Calculated properties

PBEsol ΔSCF on r2SCAN geometries run on anatase (titanium dioxide), Ti-site Y complexed with Ti-site Mg, charge -1, atom: Mg with 6 O at 1.91 to 2.10 Å, part of the defect (remark: such values missed their lab check, which had only other elements; the frozen core may make Mg's shifts 10 to 20% too large) finished: ΔEB(Mg 2p) relative to Mg_Ti (q = -2) = 0.17 eV